Simulation summary

Hole-type charge carriers in Ca<sub>2</sub>MgO<sub>6</sub>W in P2<sub>1</sub>/c, monoclinic was studied in HSE06 with spin–orbit coupling (remark: The holes are so heavy that they may hop rather than move in bands, which the calculation assumes), where its Seebeck coefficient at 600 K (doping 1e+18 per cm³) equals 878 μV/K, its Seebeck coefficient at 600 K (doping 1e+19 per cm³) equals 679 μV/K, its Seebeck coefficient at 600 K (doping 1e+20 per cm³) equals 481 μV/K and its Seebeck coefficient at 600 K (doping 1e+21 per cm³) equals 287 μV/K.

Within r2SCAN, GaAl4P5 in Imm2 is found to have a highest phonon frequency of 492 cm-1, a highest longitudinal phonon frequency at gamma of 492 cm-1, a mean phonon frequency of 297 cm-1, a Debye temperature of the mean phonon frequency of 570 K, a widest phonon gap of 13 cm-1 and a zero point energy of 55.2 meV/atom.

hexagonal GeMn<sub>3</sub> was studied in r2SCAN, where its mean phonon frequency (Mn) equals 178 cm-1 and its mean phonon frequency (Ge) equals 165 cm-1.

Within r2SCAN, pyrochlore O<sub>7</sub>Sn<sub>2</sub>Tb<sub>2</sub> is found to have a vibrational free energy (50 K) of 64 meV/atom, a vibrational free energy (100 K) of 62 meV/atom, a vibrational free energy (200 K) of 52 meV/atom, a vibrational free energy (298 K) of 34 meV/atom, a vibrational free energy (600 K) of -56 meV/atom and a vibrational free energy (1000 K) of -232 meV/atom.

Within r2SCAN, Be<sub>13</sub>Sr in Fm-3c, cubic is found to have a resistivity rise at 300 K of 0.57 % per K, a resistivity at 77 K of 0.44 μΩ cm, a resistivity of 8nm wire along best of three axes at 300 K of 58 μΩ cm, a current weighted mean free path at 300 K of 22 nm, a Drude lifetime at 300 K of 34 fs and an electronic thermal conductivity by Wiedemann Franz at 300 K of 43 W/(m K).

MgCd2ZnSe4 in I-4 was studied in r2SCAN+rVV10, where its isochoric specific heat at 298 K equals 0.300 J/(g K).

N-type carriers in NaCl-type NPr was studied in r2SCAN with spin–orbit coupling (remark: The undoped crystal's own electrons and holes change the coefficient by 10 μV/K or more up to 10¹⁹ per cm³ at 300 K, up to 10¹⁹ at 600 K and up to 10²⁰ at 900 K, and the second set's often at heavier doping and lower temperature too. Those values hang on the gap, and on giving electrons and holes the same relaxation time. r2SCAN usually makes a gap too narrow. In the DFT code and without spin-orbit coupling, HSE06 gives these bands a gap of 0.54 eV), where its Seebeck coefficient at 300 K (doping 1e+18 per cm³) equals -104 μV/K, its Seebeck coefficient at 300 K (doping 1e+19 per cm³) equals -140 μV/K and its Seebeck coefficient at 300 K (doping 1e+20 per cm³) equals -59 μV/K.

Within r2SCAN, AlGdO<sub>3</sub> perovskite (300 K) is found to have a cubic forces at classical thermal displacements percent of harmonic of 12, a four phonon percent of heat carrying phonons scattering of 5 and a tunnelling percent of conductivity of 7.

MoNiO<sub>4</sub> in Cmcm, orthorhombic (600 K) was studied in r2SCAN+U, where its median free path (heat carriers) equals 18 nm, its median speed (heat carriers) equals 2.9 km/s and its median lifetime (heat carriers) equals 5.3 ps.

Within r2SCAN, AsCdGaS in R3m, rhombohedral is found to have a rms displacement along one axis at 0 K (Cd) of 0.045 Å, a rms displacement along one axis at 0 K (Ga) of 0.044 Å, a rms displacement along one axis at 0 K (As) of 0.041 Å and a rms displacement along one axis at 0 K (S) of 0.051 Å.

K4Cu2SbAs in Amm2 (at 300 K) was studied in r2SCAN+rVV10, where its lattice thermal conductivity within one 100 nm grain (a) equals 0.95 W/(m K), its lattice thermal conductivity within one 100 nm grain (b) equals 0.94 W/(m K) and its lattice thermal conductivity within one 100 nm grain (c) equals 0.84 W/(m K).

Within r2SCAN, Hf<sub>2</sub>N<sub>2</sub>S in Immm, orthorhombic (300 K) is found to have a lattice thermal conductivity of 16 W/(m K), an isotopically pure lattice thermal conductivity of 16 W/(m K), a lattice thermal conductivity in 100 nm grains of 8.7 W/(m K), a lattice thermal diffusivity of 8.1 mm²/s, an isochoric heat capacity of 1.97 MJ/(m³ K) and a heat capacity weighted anharmonic linewidth percent of frequency of 1.5.

Ga<sub>2</sub>Te<sub>5</sub> in Cmc2<sub>1</sub>, orthorhombic (300 K) was studied in r2SCAN+rVV10, where its cubic forces at classical thermal displacements percent of harmonic equals 19, its four phonon percent of heat carrying phonons scattering equals 11 and its tunnelling percent of conductivity equals 3.

Within r2SCAN, Ba3Er4O9 in R32 is found to have a formation energy of -3.5 eV/atom.

Within r2SCAN, CsGdO<sub>12</sub>P<sub>4</sub> in P2<sub>1</sub>/c, monoclinic (600 K) is found to have a lattice thermal conductivity within one 100 nm grain (a) of 0.76 W/(m K), a lattice thermal conductivity within one 100 nm grain (b) of 0.82 W/(m K) and a lattice thermal conductivity within one 100 nm grain (c) of 1.1 W/(m K).

Within r2SCAN, Ca<sub>6</sub>S<sub>5</sub>Se in C2/m, monoclinic is found to have a rms displacement at 298 K (Ca, a) of 0.090 Å, a rms displacement at 298 K (Ca, b) of 0.090 Å, a rms displacement at 298 K (Ca, c) of 0.090 Å, a rms displacement at 298 K (Se, a) of 0.085 Å, a rms displacement at 298 K (Se, b) of 0.085 Å and a rms displacement at 298 K (Se, c) of 0.085 Å.